Relaxed structures from a DFT study of CHOH adsorbed on Ir(211) precovered with 1.8 CH2CHCH2 per nm²

They can include metastable forms and reference structures, such as a clean host or a free molecule. Learned potentials proposed many of the starting structures, and made any amorphous part.

A slab (C7H12Ir72O), relaxed in rev-vdW-DF2 with the first 36 atoms held:
92
Lattice="10.5678 0 0 -2.1136 10.3543 0 0 0 25" pbc="T T F"
Ir 9.511 0.863 6
Ir 7.397 2.589 6
Ir 5.284 4.314 6
Ir 3.17 6.04 6
Ir 1.057 7.766 6
Ir -1.057 9.492 6
Ir 3.523 0 6.788
Ir 1.409 1.726 6.788
Ir -0.705 3.451 6.788
Ir 7.75 5.177 6.788
Ir 5.636 6.903 6.788
Ir 3.523 8.629 6.788
Ir 5.988 0.863 7.575
Ir 3.875 2.589 7.575
Ir 1.761 4.314 7.575
Ir -0.352 6.04 7.575
Ir 8.102 7.766 7.575
Ir 5.988 9.492 7.575
Ir 0 0 8.363
Ir 8.454 1.726 8.363
Ir 6.341 3.451 8.363
Ir 4.227 5.177 8.363
Ir 2.114 6.903 8.363
Ir 0 8.629 8.363
Ir 2.466 0.863 9.151
Ir 0.352 2.589 9.151
Ir 8.806 4.314 9.151
Ir 6.693 6.04 9.151
Ir 4.579 7.766 9.151
Ir 2.466 9.492 9.151
Ir 7.045 0 9.938
Ir 4.932 1.726 9.938
Ir 2.818 3.451 9.938
Ir 0.705 5.177 9.938
Ir -1.409 6.903 9.938
Ir 7.045 8.629 9.938
Ir 9.494 0.839 10.712
Ir 7.381 2.566 10.71
Ir 5.267 4.292 10.714
Ir 3.155 6.022 10.711
Ir 1.043 7.748 10.712
Ir -1.07 9.471 10.717
Ir 1.395 1.706 11.46
Ir 9.85 3.427 11.457
Ir 7.732 5.16 11.46
Ir 5.624 6.88 11.463
Ir 3.511 8.609 11.46
Ir 1.393 10.334 11.463
Ir 5.994 0.89 12.3
Ir 3.88 2.599 12.282
Ir 1.793 4.321 12.28
Ir -0.343 6.057 12.258
Ir 8.097 7.792 12.289
Ir 6.001 9.497 12.273
Ir 0.006 0.008 13.118
Ir 8.464 1.728 13.122
Ir 6.345 3.456 13.121
Ir 4.231 5.185 13.117
Ir 2.128 6.913 13.126
Ir 0.005 8.636 13.129
Ir 2.444 0.847 13.772
Ir 0.342 2.576 13.779
Ir 8.782 4.275 13.76
Ir 6.686 6.01 13.779
Ir 4.582 7.742 13.777
Ir 2.469 9.479 13.785
Ir 0.608 5.126 14.549
Ir 9.134 6.78 14.545
Ir 4.89 10.26 14.54
Ir 4.879 1.648 14.552
Ir 2.738 3.431 14.569
Ir 7.044 8.577 14.582
H 1.161 7.893 15.751
C -0.033 6.414 16.054
H 9.977 0.124 16.341
H 5.953 3.225 16.441
H 4.087 4.946 16.357
C 6.957 9.867 16.418
C 7.792 0.235 16.461
C 5.223 2.405 16.482
C 3.345 4.146 16.47
O 0.771 7.412 16.524
H 7.898 1.317 16.615
C 3.831 2.801 16.612
C 7.103 8.484 16.736
H -0.463 5.888 16.926
H 5.533 1.579 17.129
H 3.153 2.063 17.05
H 2.469 4.427 17.061
H 6.239 7.931 17.121
H 8.072 8.135 17.098
H 4.935 10.145 17.143

A slab (C7H12Ir72O), relaxed in rev-vdW-DF2 with the first 36 atoms held:
92
Lattice="10.5678 0 0 -2.1136 10.3543 0 0 0 25" pbc="T T F"
Ir 9.511 0.863 6
Ir 7.397 2.589 6
Ir 5.284 4.314 6
Ir 3.17 6.04 6
Ir 1.057 7.766 6
Ir -1.057 9.492 6
Ir 3.523 0 6.788
Ir 1.409 1.726 6.788
Ir -0.705 3.451 6.788
Ir 7.75 5.177 6.788
Ir 5.636 6.903 6.788
Ir 3.523 8.629 6.788
Ir 5.988 0.863 7.575
Ir 3.875 2.589 7.575
Ir 1.761 4.314 7.575
Ir -0.352 6.04 7.575
Ir 8.102 7.766 7.575
Ir 5.988 9.492 7.575
Ir 0 0 8.363
Ir 8.454 1.726 8.363
Ir 6.341 3.451 8.363
Ir 4.227 5.177 8.363
Ir 2.114 6.903 8.363
Ir 0 8.629 8.363
Ir 2.466 0.863 9.151
Ir 0.352 2.589 9.151
Ir 8.806 4.314 9.151
Ir 6.693 6.04 9.151
Ir 4.579 7.766 9.151
Ir 2.466 9.492 9.151
Ir 7.045 0 9.938
Ir 4.932 1.726 9.938
Ir 2.818 3.451 9.938
Ir 0.705 5.177 9.938
Ir -1.409 6.903 9.938
Ir 7.045 8.629 9.938
Ir 9.493 0.84 10.714
Ir 7.379 2.566 10.715
Ir 5.268 4.297 10.711
Ir 3.156 6.022 10.708
Ir 1.043 7.746 10.711
Ir -1.075 9.469 10.714
Ir 1.395 1.704 11.459
Ir 9.845 3.433 11.459
Ir 7.734 5.156 11.461
Ir 5.622 6.883 11.461
Ir 3.506 8.611 11.46
Ir 1.391 10.335 11.461
Ir 5.99 0.879 12.281
Ir 3.904 2.592 12.275
Ir 1.772 4.327 12.253
Ir -0.354 6.07 12.275
Ir 8.117 7.771 12.281
Ir 6.005 9.511 12.317
Ir 0.013 0.006 13.126
Ir 8.456 1.739 13.129
Ir 6.344 3.461 13.115
Ir 4.232 5.185 13.123
Ir 2.12 6.909 13.122
Ir 0.009 8.634 13.115
Ir 2.46 0.855 13.78
Ir 0.325 2.555 13.762
Ir 8.799 4.307 13.78
Ir 6.68 6.017 13.772
Ir 4.568 7.751 13.785
Ir 2.445 9.472 13.771
Ir 2.718 3.403 14.546
Ir 0.677 5.07 14.546
Ir 6.988 8.547 14.549
Ir 4.856 10.278 14.549
Ir 4.86 1.719 14.577
Ir 9.166 6.826 14.575
H 3.27 6.162 15.761
C 2.066 4.689 16.053
H 6.216 3.284 16.329
H -0.118 8.448 16.327
C 7.17 0.668 16.504
H 7.959 1.434 16.524
C 5.426 2.538 16.467
O 2.876 5.68 16.531
C -0.724 7.545 16.464
C 7.715 8.962 16.478
H 8.344 9.862 16.451
C 5.805 1.169 16.628
C 8.429 7.699 16.619
H 1.632 4.159 16.92
H 4.551 2.899 17.011
H -0.23 6.75 17.028
H 5.076 0.484 17.071
H 7.872 6.874 17.073
H 6.856 9.066 17.15
H 5.275 10.174 17.162

A slab (C7H12Ir72O), relaxed in rev-vdW-DF2 with the first 36 atoms held:
92
Lattice="10.5678 0 0 -2.1136 10.3543 0 0 0 25" pbc="T T F"
Ir 9.511 0.863 6
Ir 7.397 2.589 6
Ir 5.284 4.314 6
Ir 3.17 6.04 6
Ir 1.057 7.766 6
Ir -1.057 9.492 6
Ir 3.523 0 6.788
Ir 1.409 1.726 6.788
Ir -0.705 3.451 6.788
Ir 7.75 5.177 6.788
Ir 5.636 6.903 6.788
Ir 3.523 8.629 6.788
Ir 5.988 0.863 7.575
Ir 3.875 2.589 7.575
Ir 1.761 4.314 7.575
Ir -0.352 6.04 7.575
Ir 8.102 7.766 7.575
Ir 5.988 9.492 7.575
Ir 0 0 8.363
Ir 8.454 1.726 8.363
Ir 6.341 3.451 8.363
Ir 4.227 5.177 8.363
Ir 2.114 6.903 8.363
Ir 0 8.629 8.363
Ir 2.466 0.863 9.151
Ir 0.352 2.589 9.151
Ir 8.806 4.314 9.151
Ir 6.693 6.04 9.151
Ir 4.579 7.766 9.151
Ir 2.466 9.492 9.151
Ir 7.045 0 9.938
Ir 4.932 1.726 9.938
Ir 2.818 3.451 9.938
Ir 0.705 5.177 9.938
Ir -1.409 6.903 9.938
Ir 7.045 8.629 9.938
Ir 9.491 0.842 10.715
Ir 7.38 2.563 10.719
Ir 5.268 4.29 10.714
Ir 3.153 6.024 10.71
Ir 1.042 7.748 10.709
Ir -1.07 9.475 10.712
Ir 1.391 1.704 11.46
Ir 9.854 3.434 11.456
Ir 7.729 5.157 11.459
Ir 5.62 6.882 11.458
Ir 3.506 8.614 11.462
Ir 1.395 10.337 11.463
Ir 6.001 0.866 12.334
Ir 3.886 2.597 12.284
Ir 1.794 4.318 12.279
Ir -0.345 6.051 12.253
Ir 8.117 7.79 12.262
Ir 5.992 9.502 12.275
Ir -0.001 0.004 13.119
Ir 8.471 1.734 13.133
Ir 6.35 3.46 13.114
Ir 4.23 5.185 13.11
Ir 2.121 6.912 13.126
Ir -0.003 8.634 13.125
Ir 2.448 0.85 13.776
Ir 0.338 2.577 13.779
Ir 8.779 4.281 13.761
Ir 6.693 6.037 13.781
Ir 4.566 7.735 13.767
Ir 2.433 9.475 13.783
Ir 0.604 5.132 14.549
Ir 6.992 8.543 14.532
Ir 4.885 1.682 14.555
Ir 2.725 3.434 14.565
Ir 9.129 6.801 14.552
Ir 4.896 10.271 14.586
H 1.169 7.893 15.742
C -0.04 6.43 16.054
H 5.964 3.544 16.193
H 3.962 5.039 16.34
C 5.357 2.648 16.369
C 3.307 4.168 16.457
O 0.783 7.415 16.519
C 7.169 9.378 16.45
H 8.143 9.876 16.543
C 6.01 10.293 16.517
C 3.941 2.879 16.588
H 8.328 1.003 16.68
C 4.68 9.803 16.684
H 4.537 8.73 16.842
H -0.473 5.908 16.925
H 5.836 1.938 17.05
H 3.376 2.089 17.089
H 2.429 4.352 17.082
H 7.097 8.512 17.128
H 6.035 0.07 17.159

A slab (C7H12Ir72O), relaxed in rev-vdW-DF2 with the first 36 atoms held:
92
Lattice="10.5678 0 0 -2.1136 10.3543 0 0 0 25" pbc="T T F"
Ir 9.511 0.863 6
Ir 7.397 2.589 6
Ir 5.284 4.314 6
Ir 3.17 6.04 6
Ir 1.057 7.766 6
Ir -1.057 9.492 6
Ir 3.523 0 6.788
Ir 1.409 1.726 6.788
Ir -0.705 3.451 6.788
Ir 7.75 5.177 6.788
Ir 5.636 6.903 6.788
Ir 3.523 8.629 6.788
Ir 5.988 0.863 7.575
Ir 3.875 2.589 7.575
Ir 1.761 4.314 7.575
Ir -0.352 6.04 7.575
Ir 8.102 7.766 7.575
Ir 5.988 9.492 7.575
Ir 0 0 8.363
Ir 8.454 1.726 8.363
Ir 6.341 3.451 8.363
Ir 4.227 5.177 8.363
Ir 2.114 6.903 8.363
Ir 0 8.629 8.363
Ir 2.466 0.863 9.151
Ir 0.352 2.589 9.151
Ir 8.806 4.314 9.151
Ir 6.693 6.04 9.151
Ir 4.579 7.766 9.151
Ir 2.466 9.492 9.151
Ir 7.045 0 9.938
Ir 4.932 1.726 9.938
Ir 2.818 3.451 9.938
Ir 0.705 5.177 9.938
Ir -1.409 6.903 9.938
Ir 7.045 8.629 9.938
Ir 9.496 0.841 10.712
Ir 7.381 2.569 10.716
Ir 5.264 4.297 10.715
Ir 3.16 6.016 10.716
Ir 1.044 7.743 10.712
Ir -1.073 9.47 10.711
Ir 1.394 1.705 11.459
Ir 9.85 3.426 11.461
Ir 7.734 5.16 11.461
Ir 5.627 6.884 11.462
Ir 3.513 8.61 11.46
Ir 1.392 10.329 11.459
Ir 5.998 0.878 12.284
Ir 3.894 2.588 12.284
Ir 1.754 4.331 12.283
Ir -0.34 6.048 12.277
Ir 8.122 7.78 12.277
Ir 5.995 9.511 12.288
Ir 8.459 1.737 13.13
Ir 6.351 3.463 13.114
Ir 2.123 6.908 13.113
Ir 0.011 8.63 13.127
Ir -2.104 10.352 13.123
Ir 4.24 5.193 13.153
Ir 2.459 0.84 13.779
Ir 0.344 2.55 13.773
Ir 8.8 4.296 13.771
Ir 6.695 6.026 13.788
Ir 4.566 7.742 13.782
Ir 2.455 9.466 13.767
Ir 2.768 3.371 14.487
Ir 4.868 1.705 14.572
Ir 0.69 5.114 14.567
Ir 9.135 6.807 14.556
Ir 7.007 8.585 14.577
Ir 4.865 10.273 14.552
H 0.281 0.276 15.717
C 7.635 9.183 16.269
H 6.168 3.274 16.363
C 0.68 6.292 16.439
H 1.608 6.875 16.408
C 7.151 0.666 16.516
H 7.924 1.447 16.536
C 5.386 2.516 16.477
C -0.58 7.05 16.478
C 5.777 1.148 16.632
O 8.438 10.186 16.566
C 0.767 4.894 16.713
H -0.432 8.124 16.653
H 4.498 2.856 17.017
H 5.051 0.454 17.065
H -0.117 4.358 17.074
H 1.72 4.489 17.064
H -1.335 6.625 17.16
H 7.315 8.68 17.202
H 5.273 10.18 17.18
